First-principles data

Hf2CO in I41/amd by LDA => enthalpy of formation -2.0 eV per atom
NbV3Pd8 in C2/m by PET-OMat-S (machine-learned potential) => enthalpy of formation -0.3 eV per atom
LiAlTe2 in P-3m1 by r²SCAN => enthalpy of formation -0.7 eV per atom
Sb3Al2P3As2 in Imm2 by r²SCAN => enthalpy of formation 0.0 eV per atom
In4PSb3 in R3m by PET-OMAD-S (machine-learned potential) => enthalpy of formation -0.1 eV per atom
MgAu2Al in P4/mmm by r2SCAN+SOC => enthalpy of formation -0.5 eV per atom
SrAgAl6 in P4/mmm by r²SCAN => enthalpy of formation -0.2 eV per atom
Be2CuScTe4 in I-42m by HSE06 (remark: doubtful: it includes the strain energy of another functional's geometry) => enthalpy of formation -0.6 eV per atom
TiGeTe4 in P21212 by N12 => enthalpy of formation -0.2 eV per atom
Rb2CaMgF6 in Fm-3m by PBEsol => enthalpy of formation -3.4 eV per atom
TaNS in C2/m by HSE06 => enthalpy of formation -0.9 eV per atom
ZrIr2SSe5 in Cm by HSE06 (remark: doubtful: it includes the strain energy of another functional's geometry) => enthalpy of formation -0.7 eV per atom
CuBi2VO6 in C2/m by r²SCAN (remark: doubtful: a missing or small moment may come from starting with too little spin, or none) => enthalpy of formation -1.5 eV per atom
Mo3HfCN3 in P4mm by r2SCAN+SOC => enthalpy of formation -0.5 eV per atom
SrAg3AlGa in P63/mmc by MACE-MPA-0 (machine-learned potential) => enthalpy of formation -0.2 eV per atom
LiAlSi in F-43m by LDA => enthalpy of formation -0.2 eV per atom
InGa2AlSb4 in P3m1 by PET-MAD-S 1.6 (machine-learned potential) => enthalpy of formation -0.2 eV per atom
LaCuAuGe2 in I-4m2 by r²SCAN => enthalpy of formation -0.6 eV per atom
zincblende SiGe by r²SCAN => enthalpy of formation 0.0 eV per atom
Ba3W2O9 in R-3m by SOGGA11 (remark: doubtful: it includes the strain energy of another functional's geometry) => enthalpy of formation -2.3 eV per atom
LaRh2PtB in P4/mmm by OFR2 => enthalpy of formation -0.8 eV per atom
WCuAl4 in P4/mmm by MACE-MPA-0 (machine-learned potential) => enthalpy of formation 0.1 eV per atom
Ga2SbSe in P4/mmm by r²SCAN => enthalpy of formation -0.2 eV per atom
Si3CGe2 in I-4m2 by MACE-MPA-0 (machine-learned potential) (remark: doubtful: it relaxed to a cell whose proportions differ from the given one's by over 8%) => enthalpy of formation 0.2 eV per atom
Al2ZnGeO6 in R3 by r2SCAN+D3(BJ)-ATM => enthalpy of formation -2.5 eV per atom
LaGaAsF in P4/nmm by r²SCAN => enthalpy of formation -1.9 eV per atom
ScAlSi in I4/mmm by rVV10 (remark: doubtful: it includes the strain energy of another functional's geometry) => enthalpy of formation -0.5 eV per atom
MnPtS4 in P-1 by r2SCAN+rVV10 => enthalpy of formation -0.7 eV per atom
Pb2Sn2HgSe5 in Cm by rev-vdW-DF2 => enthalpy of formation -0.4 eV per atom
KNaSn2Br6 in R3 by LAK (remark: doubtful: it includes the strain energy of another functional's geometry) => enthalpy of formation -1.4 eV per atom
In6PSb2As3 in C2 by r²SCAN => enthalpy of formation -0.3 eV per atom
Mg2Zn2SeTe3 in Cm by AM05 => enthalpy of formation -0.6 eV per atom